First-principles data

[r2SCAN meta-GGA] Si (P63/mmc), hexagonal-diamond structure, in shear on (0001) along [1-100], other stresses relaxed: shear modulus (at small strain) = 54 GPa
[r2SCAN meta-GGA] zinc monosulfide (P6₃mc), B4 structure, fully relaxed (pure) shear in the (0001)[11̄00] system: shear modulus (at small strain) = 29.6 GPa
[r2SCAN meta-GGA] lithium fluoride (Fm3̄m), sheared along [112̄] on (111), cell otherwise free to relax: shear modulus (at small strain) = 53 GPa
[r2SCAN meta-GGA] aluminium arsenide (F4̄3m), sheared along [1̄1̄2] on (111), cell otherwise free to relax: shear modulus (at small strain) = 36 GPa
[r2SCAN meta-GGA] Ag-Sn compound Ag₃Sn (Pmmn), Strukturbericht D0_a, b < c < a setting, shearing along [010] on (001), other stresses held at zero: shear modulus (at small strain) = 31 GPa
[r2SCAN meta-GGA] MoSi2 (P6222), C40 structure, in shear on (0001) along [01-10], other stresses relaxed (remark: treated as a metal, though r2SCAN gives it a small gap): shear modulus (at small strain) = 157 GPa